Computed values

Calculations on TaWS4 in Pm with rev-vdW-DF2 yield a density of 7.38 g/cm³, an energy above competing phases of 8 meV/atom and a states at Fermi level of 0.37 per eV per atom.

With r2SCAN meta-GGA, we obtain for Mg₄Pt₃ in P4/mmm, tetragonal a density of 9.31 g/cm³, an energy above competing phases of 52 meV/atom, a cohesive energy of 4.20 eV/atom and a states at Fermi level of 0.30 per eV per atom.

Calculations on VCrB₂ in Amm2, orthorhombic with r2SCAN meta-GGA yield a density of 6.03 g/cm³, an energy above competing phases of 1 meV/atom, a cohesive energy of 5.80 eV/atom and a states at Fermi level of 0.55 per eV per atom.

With r2SCAN meta-GGA, we obtain for RbHgF₃ in P6₃/mmc, hexagonal a density of 5.43 g/cm³, an energy above competing phases of 29 meV/atom and a cohesive energy of 2.91 eV/atom.

With r2SCAN+rVV10, we obtain for KSeO2Cl in P21/m a density of 2.90 g/cm³, an energy above competing phases of 39 meV/atom and a cohesive energy of 3.45 eV/atom.

Calculations on LiCeCo₂P₂ in P-3m1, trigonal with r2SCAN meta-GGA yield a density of 6.51 g/cm³, an energy above competing phases of 58 meV/atom, a cohesive energy of 4.52 eV/atom and a states at Fermi level of 0.51 per eV per atom.

Calculations on HfAuAl in P6₃/mmc, hexagonal with r2SCAN+rVV10 yield a density of 12.55 g/cm³, a cohesive energy of 5.32 eV/atom and a states at Fermi level of 0.59 per eV per atom.

Calculations on SnSiP in P-3m1, trigonal with vdW-DF-cx yield a density of 4.48 g/cm³ and a states at Fermi level of 0.24 per eV per atom.